[AM05] ZrWSn2Se4S4 [P-1] (remark: doubtful: it includes the strain energy of another functional's geometry): alloy formation enthalpy from the C2/m parent compounds ZrWSn2S8 and ZrWSn2Se8 = -2.440 meV atom⁻¹